DFT results

compound & space group & case & method & remark & calculated energy band gap [eV] \\
\hline
yttrium hafnium carbide (YHfC₄) & #47 & under biaxial strain of +1% in the (001) plane & DFT (PBEsol) & - & 0.00 \\
3R-molybdenum disulphide & - & under biaxial strain of +0.75% in the (0001) plane & PBE+D3(BJ) & - & 0.75 \\
Al2PAs & P-4m2 & +2.4% biaxial strain in the (001) plane & GW (G0W0 from PBE) & - & 1.86 \\
Pb2SnTiO6 & Fm-3m & - & PBE0 & doubtful: the step to a band edge, which was taken from another method's bands, may not hold here & 4.80 \\